Computed values

compound & case & theory & remark & passivation reaction energy (negative if exothermic) exchanging atoms with orthorhombic S8 (Fermi level at mid-gap of amorphous In2O3) [eV] & passivation reaction energy (negative if exothermic) from H2S, releasing H2 (Fermi level at mid-gap of amorphous In2O3) [eV] \\
\hline
V_O + S near the interface of a-HfO2 on a-In2O3 & 5.4 Å into the amorphous HfO2 from interface 1 & r2SCAN & one site in one model; a nearby site is lower; a lower state of another sort isn't counted; a lower structure may be missing; the defect moves or rebonds away from this site; includes a wider rearrangement of the stack; an unsure charge correction; its depth differs with its charge; not checked against measurements & -3.14 & -2.86 \\